{"compound": "SrAu3Al4", "space_group": "P4/mmm", "method": "DFT (r2SCAN)", "mean atomic volume [Å³ per atom]": 20.1}
{"compound": "AcRu2Si2", "space_group": "I4/mmm", "method": "DFT (r2SCAN)", "position of the reflectivity dip [nm]": 410, "dip reflectance [%]": 35}